{"formula": "Ni2HfSi2 (100) surface", "sg": "I4/mmm, no. 139", "case": "5.6-Å-thick slab", "xc": "PBEsol", "density of states within about 0.2 eV of the Fermi energy [states/eV per atom]": 0.765}
{"formula": "Ru3RhAl4", "sg": "P4/mmm", "case": "(110) surface, 10.5 Å film", "xc": "HSE06", "density of states within about 0.2 eV of the Fermi energy [states/eV per atom]": 0.523}
{"formula": "Mo2Ti3", "case": "film with its surfaces parallel to the (0001) planes, ≈9-Å-thick layer, film plane {111} in the underlying cubic frame, outermost Ti exchanged for Nb", "xc": "r2SCAN", "density of states within about 0.2 eV of the Fermi energy [states/eV per atom]": 1.212}
{"formula": "NiCo2Fe3 (11-20) surface", "sg": "P3m1, no. 156", "case": "3.7-Å-thick slab", "xc": "HSE06", "remark": "not the ground state; doubtful: the cells may be in different spin or electronic states, so their differences needn't come from the stated change", "density of states within about 0.2 eV of the Fermi energy [states/eV per atom]": 0.236, "spin polarization ratio near the Fermi energy [%]": -20.27}
{"formula": "Ga4Ag2PdBa (10-10) surface", "sg": "R-3m, no. 166", "case": "3.8-Å-thick slab", "xc": "r2SCAN", "remark": "doubtful", "density of states within about 0.2 eV of the Fermi energy [states/eV per atom]": 0.455}
{"formula": "LaY4Al5", "sg": "P4/mmm", "xc": "v2-sregTM", "density of states within about 0.2 eV of the Fermi energy [states/eV per atom]": 0.372}
{"formula": "Zn2RuHf3", "sg": "P4/mmm, no. 123", "xc": "r2SCAN", "density of states within about 0.2 eV of the Fermi energy [states/eV per atom]": 0.289}
{"formula": "ZnAg5Mg4 (110) surface", "sg": "P4/mmm, no. 123", "case": "9.2-Å-thick slab", "xc": "r2SCAN", "remark": "doubtful", "density of states within about 0.2 eV of the Fermi energy [states/eV per atom]": 0.343}